Computed values

hexagonal hafnium niobium carbide (HfNb4C3) in P6_3/mmc, no. 194, zirconium replacing hafnium, 16.7% Zr-doped by PBEsol -> density of states within about 0.4 eV of the Fermi level 0.564 states/eV per atom
Cd3ZnSe2Te2 in Pmm2, neutral Te interstitial, 32-atom cell, from the pure elements by LDA (remark: doubtful: it includes the strain energy of another functional's geometry) -> defect formation energy 0.88 eV